## V<sub>2</sub>LiNaO<sub>6</sub> [C2/c]
r2SCAN+U results
formation energy: -2.40 eV per atom